Computed values

At the one-shot HSE06 on r²SCAN+rVV10 orbitals and geometries level, a free-standing (110) film of 4 cation layers cut from α-PbO2-type (Pbcn) GeO2 (indexed on a 4.3 × 5.3 × 4.8 Å cell, with 3 H2O taken up on each face per 33 Å² cell) (remark: the same calculation in r2SCAN+rVV10 missed its lab check) shows a specific surface energy (mean of both faces, relative to the crystal and free H2O at 0 K) of -0.5 J m⁻² and an adsorption energy per H2O relative to the bare film (negative if favorable) of -1.250 eV.
According to GGA-PBEsol, vacancy-compensated Eu-doped Pca2₁ HfO2, Eu on 12.5% of cation sites and vacancies on 3.12% of O sites (no applied stress, one quasirandom Hf28Eu4O62 supercell, single-domain homogeneous reversal, Pbcm-mediated, O crossing from one side of the cation planes to the other) (remark: not checked against measurements) has an energy barrier for polarization reversal of 173.6 meV per formula unit, an energy of the switched state referenced to the as-built state, dopants staying on the same sites of 25.2 meV per formula unit and a Ps = ΔP/2 along the c axis of 69.2 μC cm⁻².
At the HSE06 ΔSCF on r²SCAN+rVV10 geometries level, an O atom (in C2H5OSb; bonded to C and Sb) of the adsorbed product of the step O-H* + O-Sb(OEt)2* → (O)2Sb(OEt)* + EtOH (earlier: Sb(OEt)3 binds at O-H and loses OEt as EtOH) on SiO2 (amorphous, 4.1 surface OH per nm²) (coverage 0.69 × 10¹⁴ cm⁻²) (remark: not checked against measurements; one small patch, and a learned potential made the glass; the surface is metastable, as it has a lower form; the product may have lower forms; less sure, as electrons probably drifted into a level that the hole pulls down) shows a core-level O 1s binding-energy shift (relative to O bonded to C and Sb in gaseous Sb(OEt)3) of 0.07 eV.
According to HSE06 on r²SCAN geometries, an In atom (bonded to 5 O; 3.92 Å from the defect) at interstitial H (charge -1; as H on metal; nearest metals In at 1.8 Å, In at 1.9 Å, In at 2.1 Å, Zn at 3.1 Å and In at 3.4 Å) in amorphous In-Zn-O with In:Zn = 5:1 (remark: such values missed their lab check, which had only other elements; a learned potential made the glass; the structure isn't a minimum in HSE06; usually not the lowest form at this charge) has a ¹¹⁵In quadrupolar coupling constant C_Q of -304 MHz.